First-principles data

crystal	space group	system	functional	remark	result	experiment
WS	P-6m2	-	DFT-LDA	-	E_f -0.1 eV/atom	-
ordered NaCl0.5Br0.5	#166	biaxial ε_∥ = +2%, (10-10) plane	DFT (PBE)	without LO-TO splitting	highest phonon wavenumber at q = 0 (without LO–TO splitting) 195 1/cm	-
ZrMoGeSi3	#38	-	PET-OMat-S (machine-learned potential)	-	E_f -0.3 eV/atom	-
Hf2TiVO8	#8	-	DFT (PBEsol)	-	mean atomic volume 13 Å3/atom	-
TiO2-B	-	biaxial ε_∥ = -0.8%, (001) plane	Buckingham (force field)	-	elastic strain energy 1.876 meV per atom; average in-plane normal stress (+ tensile, − compressive) -3.197 GPa	-
ordered ZnSe0.2Te0.8	#82	-	DFT (PBEsol)	-	E_f -0.4 eV/atom	-
ZrO2	#61	-	DFT (PBEsol)	-	calculated energy band gap 3.8 eV	ZrO2 (phase not stated): band gap 5.8 eV (gate oxide)
ordered GaP0.25As0.5Sb0.25	#160	biaxial ε_∥ = +3%, (0001) plane	DFT (PBE)	-	calculated energy band gap 0.0 eV	-
B1 PbTe	-	uniaxial strain ε = -1.2% along [001]	r2SCAN meta-GGA	-	lowest optical phonon frequency at Γ (imaginary shown as negative) 29.19 1/cm	-
W2N	P-31m	+2% biaxial strain in the (0001) plane	r2SCAN meta-GGA	-	calculated energy band gap 0.0 eV	-
Ti3CN2	#65	-	PET-OMat-S (machine-learned potential)	-	E_f -1.5 eV/atom	-
NbTaCSi	R3m	-	r²SCAN+rVV10	-	N(E) within ~0.2 eV of E_F 0.651 states/eV per atom; average band velocity magnitude at E_F 5.145 10⁵ m/s	-
BPO4	#23	-	PBE+D3(BJ)	doubtful	hole effective mass (harmonic mean over directions) 3.506 mₑ	-
NiSn	#221	fixed NiAl cell	DFT (PBE)	-	net magnetization 0.0 μ_B/atom	-
YSc2Ga3N6	#5	biaxial ε_∥ = +0.5%, (010) plane	DFT (PBEsol)	-	hole effective mass (harmonic mean over directions) 0.418 mₑ; elastic strain energy 0.636 meV per atom; average in-plane normal stress (+ tensile, − compressive) 2.056 GPa	-
CuCrHfSe4	P2/m	+2% uniaxial strain along [001], other dimensions held	DFT (PBEsol)	-	maximum atom-resolved spin moment 2.830 μ_B; elastic strain energy 2.327 meV per atom; σ (uniaxial, tension positive) 1.961 GPa	-
ordered PtGe0.5Si0.5	#26	+0.75% [100]/[001] shear strain	PW91	-	N(E) within ~0.2 eV of E_F 0.246 states/eV per atom	-
NiAgAl3	P3m1	+1.2% biaxial strain in the (0001) plane	DFT-LDA	-	N(E) within ~0.4 eV of E_F 0.216 states/eV per atom; elastic strain energy 3.652 meV per atom; average in-plane normal stress (+ tensile, − compressive) 3.241 GPa	-
ordered Sn0.5GeSi1.5N4	#12	-	DFT-LDA	-	mean atomic volume 10 Å3/atom	-
Pb6SSe2Te3	C2/m	+3.6% biaxial strain in the (001) plane, other dimensions held	DFT (PBEsol)	-	⟨d_NN⟩ 3.129 Å; minimum first-shell distance around Se 3.134 Å; first-shell Se bond distance (max.) 3.142 Å	-
ordered HgS0.5Se0.5	#38	-	rev-vdW-DF2	-	calculated energy band gap 0.0 eV	-
Ti2CN	Cmmm	-	DFT (PBE)	-	N(E) within ~0.4 eV of E_F 0.312 states/eV per atom	-
ZrVMn	Imma	+0.75% uniaxial strain along [010]	DFT (PBE)	-	lattice parameter along the a axis 5.055 Å; unit-cell edge length b 5.218 Å; cell parameter along the c axis 7.032 Å; ρ 7.060 g/cm3; ⟨d_NN⟩ 2.651 Å; minimum first-shell distance around Mn 2.527 Å	-
WSSe	-	ultrathin sheet, +2% equibiaxial in-plane strain	Stillinger-Weber (force field)	-	elastic strain energy 10.81 meV per atom; mean in-plane stress (σ_xx + σ_yy)/2 (negative in compression) 2.785 N/m	-